Simulation summary

| Crystal | Method | Remark | Adsorption energy from the free atom, once it has entered or rearranged the surface [eV] |
|---|---|---|---|
| a single Ta adatom at an A step (with a square microfacet) of Zr(0001) | DFT-PBEsol | the same calculation in r2SCAN+rVV10 missed its lab check on metal adatoms; one such structure, met by chance | -7.924 |
| W/Au(111) (single adatom, 3% biaxial tensile strain) | r2SCAN+rVV10 | this method missed its lab check on metal adatoms; one such structure, met by chance | -5.158 |
| single nickel adatom at a close-packed step of V(110) | DFT-PBEsol | the same calculation in r2SCAN+rVV10 missed its lab check on metal adatoms; one such structure, met by chance | -6.025 |